Computed values

Crystal  Symmetry  System  Theory  Remark  Result  measured
ZrMoSe3Te  P3m1  -2.4% biaxial strain in the (0001) plane  rev-vdW-DF2  -  V/N 23 A^3/atom  -
CsVMo2O8  P-3m1  at 2 GPa  PBE+U  -  max. atomic spin moment ms 1.737 Bohr magnetons  -
Ge3Si2Sn  Imm2, No. 44  +1% axial strain in the [001] direction  HSE06@PBE  -  calculated energy gap 0.8 eV  -
Ge2HfN4  P2_1/m, No. 11  -  PET-MAD-S 1.6 (machine-learned potential)  -  formation energy per atom -0.7 eV/atom  -
P4S5  P21/m  -0.75% uniaxial strain along [001]  rev-vdW-DF2  doubtful  electron effective mass 0.81 m₀  -
WZ InP  -  +2% strain along [0001], no Poisson relaxation  DFT-r2SCAN  -  average nearest-neighbor distance ⟨dNN⟩ 2.568 angstrom; minimum first-shell distance around In 2.568 angstrom; first-shell In bond distance (max.) 2.595 angstrom  -
AgBSi  P6_3/mmc, No. 194  under 2.5 GPa pressure  DFT-r2SCAN  -  near-Fermi-level density of states (DOS, window half-width ≈ 0.2 eV) 0.139 states/eV per atom  -
FeMnNi3Pd3  P-4m2, No. 115  -  DFT-PBE  -  near-Fermi-level density of states (DOS, window half-width ≈ 0.2 eV) 0.659 states/eV per atom; spin polarization near the Fermi level -39.72 %; max. atomic spin moment ms 3.705 Bohr magnetons  -
Al4As3Sb  P-43m, No. 215  -  DFT-PBEsol  -  calculated energy gap 0.7 eV  -
K2P4S7  C2/c  -  HSE06@PBE  -  calculated energy gap 2.4 eV  -
IrCuAl2  P4/mmm  -3% biaxial strain in the (100) plane, other dimensions held  DFT-PBE  -  average nearest-neighbor distance ⟨dNN⟩ 2.538 angstrom; minimum first-shell distance around Ir 2.571 angstrom; first-shell Ir bond distance (max.) 2.571 angstrom  -
L12 PtFe3  Pm-3m  -  DFT-PBEsol  -  near-Fermi-level density of states (DOS, window half-width ≈ 0.2 eV) 1.082 states/eV per atom; spin polarization near the Fermi level -49.59 %; max. atomic spin moment ms 2.684 Bohr magnetons  ordered moment = 2.7 μB (ordered fcc, for Fe)
CN4Ta2V3  P3m1, No. 156  -  MACE-MPA-0 (machine-learned potential)  -  V/N 10 A^3/atom  -
Cd2SSe  R3m, No. 160  biaxially strained by +1% in the (0001) plane  DFT-PBEsol  -  V/N 27 A^3/atom  -
CaCd4Sb4Sr  C2/m, No. 12  -  BLYP  doubtful: it includes the strain energy of another functional's geometry  formation energy per atom -0.5 eV/atom  -
Co2FeNi  C2/m, No. 12  -  EAM (force field)  -  V/N 11 A^3/atom  -